First-principles data

## a-Ga-Zn-O (cation ratio Ga:Zn = 1:2), Ga atom (bonded to 5 O at 1.86 to 2.05 Å), quenched structure 5, no defects
DFT (r2SCAN) results
remark: such values missed their lab check; a learned potential made the glass
quadrupole coupling C_Q of ⁷¹Ga: 13.0 MHz
field-gradient asymmetry η: 0.38

## reaction MoCp2Cl2* → MoCp2Cl* + Cl* on Mo(110) precovered with 14.3 Zn per nm², A = 1.75 nm²
rev-vdW-DF2 results
Mo-Cl distance in the transition state (breaking bond): 3.27 Å
magnitude of the transition state's imaginary frequency (rigid slab): 49 cm-1
net Bader charge on the adsorbate in the transition state: -0.57 e
zero-point correction to the forward barrier: -0.04 eV

## Ge_Sn-doped Zn2SnO4 (P4122) at 6.25% Sn-site occupancy, 7.7×10²⁰ cm⁻³, periodic array of neutral dopants, at the undoped r2SCAN lattice, site symmetry 2
DFT (r2SCAN) results
remark: not checked against measurements
mean nearest-neighbor distance of Ge: 1.938 Å
shortest nearest-neighbor distance of Ge: 1.884 Å
longest nearest-neighbor distance of Ge: 1.987 Å
displacement of Ge from the lattice site: 0.02 Å
mean nearest-neighbor distance of the replaced atom in the undoped host: 2.076 Å

## gaseous MgC12H20N2 in the saturated vapor over solid Mg2(C8H11N2)2(tBu)2 (C8H11N2 has SMILES CC(C)N=Cc1ccc[n-]1), molecular crystal, sp. gr. P-1, Z(primitive) = 1
PBE0-D4//rev-vdW-DF2 results
remark: the same calculation in rev-vdW-DF2 missed its lab check on differences between like compounds; melting and decomposition are ignored; this method overstates metal-organics' vapor pressures, on average over tenfold
mole fraction (at the temperature where the vapor pressure is 1 Torr): 0.27

## NH2NH adsorbed on NH-precovered Ir(211) with 9.1 NH per nm², A = 1.09 nm²
rev-vdW-DF2 results
remark: the layer rearranges into a higher form than its reference, and a lower one may exist
net Bader charge on the adsorbate: -0.20 e
work function change on adsorption: -0.02 eV
highest harmonic wavenumber of the adsorbate: 3343 cm-1

## a-Ta45Si30C25, melt-quench model
r2SCAN on PBEsol geometries results
remark: some light atoms bonded to each other; a learned potential made the glass
density of states at the Fermi level: 0.35 states/(eV atom)

## a-Ga-Zn-O (cation ratio Ga:Zn = 5:1), O atom (bonded to 2 Ga and 1 Zn; 3.52 Å from the defect) at an O vacancy holding one H (charge -1; as H on metal; the missing O was bonded to 2 Ga and 2 Zn; nearest metals Zn at 1.6 Å, Ga at 1.8 Å, Ga at 2.1 Å, Zn at 2.2 Å and Ga at 3.2 Å)
DFT (r2SCAN) results
remark: not checked against measurements; a learned potential made the glass; metals trap two of the electrons; without the cell's charged background, about 0.2 eV higher per unit of positive charge; with the core hole its sign may differ
initial-state O 1s binding-energy shift (relative to its element's mean in the defect-free film): -0.78 eV
initial-state O 1s binding-energy shift (relative to the same atom without the defect): 0.11 eV

## corundum (Al2O3), Co atom occupying an Al lattice site (Co_Al), net magnetization 3 μB (q = -1), 2 μB (q = -2)
hybrid DFT (HSE06) results
mass-weighted displacement ΔQ between the charge states (-1/-2): 1.10 amu^½ Å
largest displacement of an atom between the charge states (-1/-2): 0.07 Å

## OH⁻-mediated Si–P bond cleavage in SiF3–PH2 in water, a cluster model of phosphorus-doped silicon, 3 additional explicit H₂O, etchant at 1 mol L⁻¹, associative reaction path
ωB97M-V/SMD//B3LYP-D4 results
remark: this method missed its lab check
Gibbs energy barrier at 25 °C (largest rise from the reactants or any minimum reached first): 56.2 kJ/mol
log10 of the Eyring rate per bond in s⁻¹ (25 °C, 1 mol/L of etchant): 3.0

## hydroxylated (001) face of monoclinic-phase HfO2 bearing 7.6 bridging OH groups per square nanometer, Cl atom (in Cl2Hf; bonded to Hf) of the adsorbed product of the step O-H* + O-HfCl3* → (O)2HfCl2* + HCl (earlier: HfCl4 binds at O-H and loses Cl as HCl), adsorbed at an areal density of 0.95/nm²
HSE06 ΔSCF on r2SCAN+rVV10 geometries results
remark: its lab check passed, but had no case like this; the product may have lower forms
core-level Cl 2p3/2 binding energy (from the vacuum level of the adsorbate-free surface, calibrated to one measured line): 203.78 eV

## MgZn7Se8 (F-43m), Gd on Mg's site, an ordered alloy, with chemical potentials relative to the elements of 0 eV for Gd and 0 eV for Mg
r2SCAN with HSE06 band edges results
remark: the guest's 4f shell is frozen; not checked against measurements
formation energy with Fermi level at valence band top (charge +1): -1.91 eV
formation energy with Fermi level at valence band top (charge -1): 3.72 eV
formation energy with Fermi level in mid gap: -0.66 eV

## 4H-SiC, Sc atom occupying a Si lattice site paired with a vanadium atom occupying a Si lattice site, on two quasi-cubic Si lattice sites, total spin moment 0 μB in the 0 charge state and 1 μB in the -1 charge state, a metastable rather than ground state in the 0 charge state
hybrid DFT (HSE06) results
remark: such values missed their lab check
relaxation energy (charge 0, from the geometry of charge -1): 0.36 eV
Huang Rhys factor (charge 0, from the geometry of charge -1): 4.1
effective phonon energy (charge 0, along the 0/-1 configuration coordinate): 80 meV
relaxation energy (charge -1, from the geometry of charge 0): 0.36 eV
Huang Rhys factor (charge -1, from the geometry of charge 0): 4.2
effective phonon energy (charge -1, along the 0/-1 configuration coordinate): 78 meV

## hexagonal La2O3 (P-3m1, No. 164), N atom occupying an O lattice site paired with an O vacancy (N_O–V_O), charge 0, spin 1/2, on the O site with 6 La at a mean 2.73 Å and the O site with 4 La at a mean 2.39 Å, about Cs symmetry, nucleus: La with 6 O at 2.30 to 2.73 Å, with the most spin
hybrid DFT (HSE06) results
remark: the isotropic part lacks core polarization
principal ¹³⁹La hyperfine value (smallest in size): 116 MHz
principal ¹³⁹La hyperfine value (middle in size): 117 MHz
principal ¹³⁹La hyperfine value (largest in size): 187 MHz

## (101) surface of α-cristobalite SiO2 with 4.9 Q³ silanols/nm², band of the rock of CH3 bonded to C (mixed with the C-C stretch of CH3 bonded to C; the 3rd highest in wavenumber of 5 such; 4 modes per cell) at the reacting site after the step O-SiMe3* + [AlMe2(OiPr)]2 → O-Al2Me3(OiPr)2* + SiMe4 (earlier: SiMe3(NMe2) binds at O-H and loses NMe2 as HNMe2), simulation cell of 1.6 nm²
DFT-PBEsol results
remark: such values missed their lab check in r2SCAN+rVV10; the product may have lower forms
harmonic wavenumber (intensity-weighted mean): 898 cm-1

## CoSi (P213, No. 198), freestanding 1.75-nm-thick (100)-oriented thin film, thickness 32 atomic layers, each face terminated by Co and Si and cut 0.87 Å above the subsurface Co/Si layer, ordered O adatoms on the top face only, areal density 5.2 nm⁻²
DFT (r2SCAN) results
remark: magnetic here, unlike the bulk, perhaps spuriously
relaxed interlayer spacing (layers 1 and 2 from the top): 0.005 Å
relaxed interlayer spacing (layers 2 and 3 from the top): 0.416 Å
relaxed interlayer spacing (layers 3 and 4 from the top): 0.511 Å

## aqueous Ti(OOH)(OH)2-NHTi(OH)3, before any attack on the bond shown by the dash
B3LYP-D4/C-PCM results
Ti-N distance (bond to the leaving group): 2.068 Å

## ordered Hf0.5Zr0.5O2 (Pc, No. 7), La atom occupying a Hf lattice site paired with a Mg atom occupying a Hf lattice site (La_Hf–Mg_Hf), polar orthorhombic phase, alternating Hf/Zr (001) layers, charge state -1
DFT (r2SCAN) results
remark: such values missed their lab check
initial-state O 1s binding-energy shift from the perfect crystal (one atom 4.2 Å from the defect's centre): -0.26 eV

## a-In-Ga-O (cation ratio In:Ga = 3:1), In atom (with a share of the trapped electrons; neighbours O at 2.14, 2.31, 2.31 and 2.45 Å; nearest metal In at 2.91 Å; 4.28 Å from the defect) at interstitial H (charge -1; as a hydroxyl; nearest metals Ga at 2.7 Å, Ga at 2.7 Å, In at 2.8 Å, In at 2.8 Å and Ga at 3.2 Å)
HSE06 ΔSCF on r2SCAN geometries results
remark: not checked against measurements; a learned potential made the glass; metals trap two of the electrons, and in HSE06 such forms are almost never as stable as charge +1; includes a lasting rearrangement of the glass; without the cell's charged background, about 0.2 eV higher per unit of positive charge
core-level In 3d binding-energy shift (relative to its element's mean in the defect-free film): -0.17 eV

## In on Al's site near the interface of amorphous Al2O3 on amorphous In3GaZn2O8, 4.5 Å into the amorphous Al2O3 from interface 2, at a site bonded to 5 O
DFT (r2SCAN) results
remark: one site in one model; shallow levels aren't counted
stable charge across the gap of amorphous In3GaZn2O8: 0.00 e

## a-In-Zn-O (cation ratio In:Zn = 2:1), Zn atom (bonded to 4 O; 3.53 Å from the defect) at an O vacancy holding one H (charge -1; as H on metal; the missing O was bonded to 3 In and 1 Zn; nearest metals In at 1.9 Å, In at 2.1 Å, In at 2.6 Å, Zn at 2.7 Å and In at 2.9 Å)
HSE06 on r2SCAN geometries results
remark: such values missed their lab check; a learned potential made the glass; it may ionize in a larger cell; metals trap two of the electrons, and in HSE06 such forms are almost never as stable as charge +1
quadrupole coupling C_Q of ⁶⁷Zn: 43.2 MHz

## H-terminated diamond(100)-(2×1), one H per dimer atom, etch step (*C)2(*CH)CH + HCl(g) → (*C)(*CH)CHCl + *CH (HCl breaking the C-C back bond), in-plane cell area of 1.01 nm²
rev-vdW-DF2//r2SCAN+rVV10 results
remark: not checked against measurements
adsorption energy before reaction (negative if bound): -0.13 eV
reaction energy (from the separated reactants to the product): 3.35 eV
reaction energy (from the separated reactants to the product, at the best site found): 3.27 eV

## GaN, Si atom occupying a Ga lattice site paired with F at an interstitial site (Si_Ga–F_i), charge 0, Cs symmetry, local vibrational mode: the 3rd highest of 10 found about its light atoms
PBEsol at r2SCAN's lattice results
remark: further local modes may be missing; may lie within the host's longitudinal optical band
harmonic wavenumber: 754 cm-1

## Ga in the symmetric tilt Σ3(112)/[1-10] GB of fcc Cu, solute coverage of one atom per 0.63 nm²
DFT-PBEsol results
remark: only its sign in r2SCAN was checked against measurements
Rice-Wang change in the work of separation per solute atom (negative if embrittling) (solute at its most stable site on either fracture surface): -0.40 eV

## AlAs (F-43m), C on As's site at the Al core of the 30° Shockley partial, Burgers vector 1/6⟨112⟩, line along ⟨110⟩, glide plane (111), core structure: glide set, with its core atoms paired along the line, one defect per 16.1 Å of line
DFT (r2SCAN) results
remark: this method missed its lab check in Si; includes the potential of a charged line, which depends on the cell
binding energy to the dislocation (positive if they attract, Fermi level at mid-gap, charge +1 at the core and -1 in the bulk): 0.56 eV
binding energy to the dislocation (positive if they attract, charge -1): 0.15 eV